{"compound": "the aqueous conversion of [CoF6]³⁻ (octahedral, singlet) to [CoF6]³⁻ (octahedral, quintet)", "method": "LC-ωPBE-D3(BJ)/SMD//B3LYP-D4 with no outer waters", "remark": "not checked against measurements; a species may have a lower form", "standard free energy change ΔG° at 25 °C [kJ mol⁻¹]": -20.0}
{"compound": "otherwise pristine GaP(001)-2×4 in the mixed-dimer model", "system": "reaction H2(g) + CH3* → H* + CH4(g) (exchange with a surface group; the molecule's H atom bonds to the surface group's C atom, and the rest of the molecule stays on the surface) at a surface Ga atom, H on an adjacent P, 2.36 nm² surface cell", "method": "ωB97M-V//r²SCAN+rVV10", "remark": "not checked against measurements", "activation barrier relative to the adsorbed state [eV]": 1.84, "ETS − E(separated reactants) [eV]": 1.76, "reverse barrier height with respect to the products in their adsorbed state [eV]": 2.31, "energetic span δE, max(Ej − Ei) with state j after state i, desorption included [eV]": 1.84}
{"compound": "(0001)-oriented Ru with a (2×2) superstructure of hcp-bound O (one O per four surface Ru atoms)", "system": "reaction Ru(EtCp)2 → Ru(EtCp)* + EtCp* (Ru(EtCp)2 = bis(ethylcyclopentadienyl)ruthenium), A = 1.01 nm² per cell", "method": "rev-vdW-DF2//r²SCAN+rVV10", "remark": "not checked against measurements", "reaction energy from the separated reactants to the adsorbed products, with the surface annealed [eV]": -0.82}
{"compound": "body-centered cubic Mo(111) covered by a thin melt-quenched Al2O3 overlayer", "system": "overlayer of 48 atoms/nm², configurational average (n = 2), 155 Å² surface supercell", "method": "r²SCAN", "remark": "a learned potential made the layer", "mean Mo-Al nearest-neighbour distance for bonds between added atoms and the substrate [Å]": 2.90, "mean Mo-O nearest-neighbour distance for bonds between added atoms and the substrate [Å]": 2.20}
{"compound": "Mg-Mo co-doped wurtzite AlN with 12.5% Mg and 4.17% Mo on the cation sites", "system": "fully relaxed, single Al40Mg6Mo2N48 SQS", "method": "GGA-PBEsol", "longitudinal sound velocity v33^D [km/s]": 9.52}
{"compound": "Sb in place of one W atom in the top plane of the W(110) surface", "method": "BEEF-vdW on rescaled rev-vdW-DF2 geometries", "remark": "the same calculation in rev-vdW-DF2 missed its lab check on pure metals", "E_form(Sb_W) with respect to SbH3(g) − 3/2 H2(g) and solid W [eV]": -2.70, "ΔE_seg (this site minus the equivalent site at 4.4 Å depth) [eV]": -3.54}
{"compound": "Cu_5 on clean TiC(100)", "system": "best structure from the search, no reaction with the substrate", "method": "r²SCAN+rVV10", "remark": "this method missed its lab check", "energy released per atom when isolated adatoms aggregate into the cluster (positive if exothermic) [eV]": 0.73, "reaction energy for cluster(N) → cluster(N−1) + isolated adatom, all adsorbed [eV]": 0.69, "E_form per atom (vs. bulk metal) [eV]": 0.79, "per-atom atomization energy of the supported cluster, to free atoms and the bare surface [eV]": 3.35, "energy required to break up into separate 3- and 2-atom clusters on the surface [eV]": 1.09}
{"compound": "SiO2 on (1-100) GaN", "system": "O atom (bonded to 2 Si at 1.60 to 1.61 Å with an angle of 147°; 5.7 Å into the amorphous SiO2 from the interface) in a stack", "method": "r²SCAN ΔSCF on HSE06 geometries", "remark": "atoms' shifts narrowly missed their lab check; one small model of the interface", "core-level shift (CLS) of O 1s from its mean binding energy at interior sites of the amorphous SiO2 [eV]": -0.15}
{"compound": "diamond cubic silicon", "system": "interstitial Si neighboring a substitutional Sn impurity, spin state with total moment 1 μB for defect charge +1 and 0 μB for defect charge 0, metastable form of the defect at charge +1", "method": "HSE", "remark": "one charge is never the lowest (negative U); it has rearranged away from the named sites; the pair isn't bound at some charges; one vibration describes it poorly; such values missed their lab check", "Huang–Rhys factor on the q = +1 potential energy surface, starting from the q = 0 structure": 18, "1D effective phonon energy ħΩ, charge +1, +1/0 CCD [meV]": 31, "Huang–Rhys factor on the q = 0 potential energy surface, starting from the q = +1 structure": 11, "1D effective phonon energy ħΩ, charge 0, +1/0 CCD [meV]": 21, "full width at half maximum of the emission band at 0 K for hole capture at charge 0 [eV]": 0.08}
{"compound": "polar orthorhombic (Pca21) HfO2 with Si on 6.25% of the cation sites", "system": "stress-free, one quasi-random Hf30Si2O64 cell, uniform polarization reversal with the polar and spacer layers swapping roles", "method": "HSE06 on r²SCAN+rVV10 geometries", "remark": "not checked against measurements; may be too low, as this method's own top may lie elsewhere", "activation barrier for ferroelectric switching [meV per formula unit]": 5.6}
{"compound": "theta-Al2O3", "space_group": "C2/m", "system": "Ge migration by the interstitial mechanism, path: the lowest for long-range travel along one line, charge 0", "method": "GGA-PBEsol", "remark": "not checked against measurements", "activation energy for migration [eV]": 0.32, "migration volume ΔVm = ∂Em/∂P [Å3]": -1.3, "rate of change of the diffusion barrier with equibiaxial tensile strain in the (001) plane [meV/%]": -35, "slope of the hopping barrier versus tensile strain for uniaxial loading along [100] [meV/%]": -43}
{"compound": "gaseous FeBr2(CO)2⁻", "system": "quartet, anion of: dibromodicarbonyliron", "method": "ωB97X-D3(BJ)", "central atom–ligand distance d(Fe–Br) [Å]": 2.427, "central atom–ligand distance d(Fe–C) [Å]": 1.928, "θ(Br–Fe–Br) [°]": 126, "angle between the Fe–Br and Fe–C bonds [°]": 109, "θ(C–Fe–C) [°]": 88}
{"compound": "H interstitial in amorphous In-Ga-Zn-O (In:Ga:Zn = 5:1:6)", "system": "model 6 (162 atoms/cell)", "method": "HSE06 (relaxed in HSE06) + transition-state theory with r²SCAN prefactors", "remark": "a learned potential made the glass; the activation energy is too high, to judge by measurements", "log10 diffusion coefficient (cm²/s) of the defect with charge +1 at T = 100 °C": -15.8, "log10 diffusion coefficient (cm²/s) of the defect with charge +1 at T = 200 °C": -12.6, "log10 diffusion coefficient (cm²/s) of the defect with charge +1 at T = 300 °C": -10.6, "log10 diffusion coefficient (cm²/s) of the defect with charge +1 at T = 400 °C": -9.2}
{"compound": "clean Si(001)-(2×1) with one top-layer Ga neighbour that is not bonded to the reaction site, at the nearest like site", "system": "reaction GeH4(g) → GeH3* + H* (dissociative adsorption) at the two atoms of one dimer (bare Si and bare Si), A = 2.36 nm² per surface cell", "method": "RPBE//r²SCAN+rVV10", "remark": "r2SCAN+rVV10 missed its lab check on barriers", "activation barrier relative to the adsorbed state [eV]": 0.34, "ETS − E(separated reactants) [eV]": 0.37, "reverse barrier [eV]": 2.19, "energetic span δE, max(Ej − Ei) with state j after state i [eV]": 0.37}
{"compound": "H adatom on Mo(110) precovered with 5.3 Cl atoms per nm²", "system": "in-plane cell area 1.12 nm²", "method": "rev-vdW-DF2", "remark": "this method missed its lab check on clean surfaces", "formation energy relative to H2(g) [eV]": -0.58, "adsorption energy difference from the bare surface (positive if weaker) [eV]": 0.13}
{"compound": "fluorite AuAl2(110) under a thin melt-quenched TiN layer", "system": "layer of 44 atoms per nm², mean of 2 samples, 153 Å² surface cell", "method": "LAK + Boltzmann transport", "remark": "the same calculation in r2SCAN missed its lab check on pure metals; a learned potential made the layer; the bare face reconstructs in this cell; so thin a layer can crystallize, which makes the result depend on the cell", "fraction of drift momentum lost in surface scattering, 1 - p (0 if specular)": 0.927, "(ρ_film − ρ0)·t/2 for a thick film with two identical surfaces, averaged over current directions [μΩ cm nm]": 16.47, "surface-scattering contribution to the resistivity–thickness product per surface, thick-film limit, current along [1-10] [μΩ cm nm]": 16.65, "surface-scattering contribution to the resistivity–thickness product per surface, thick-film limit, current along [001] [μΩ cm nm]": 16.30}